indium gallium silicide (In8GaSi) (space group P1) / HISS (remark: doubtful: the cell and its end members may not have kept one structure) / mixing enthalpy with respect to P-1 In4Ga and P-1 In4Si 13.39 meV atom⁻¹